TlSbCl6 (C2/m, no. 12) was studied in DFT-HSE06, where its calculated VBM–CBM gap equals 2.99 eV.
AgNaBeSiSe4 (I-4, no. 82) (-1.6% [110] uniaxial strain) was studied in DFT-HSE06, where its calculated smallest direct gap equals 2.715 eV.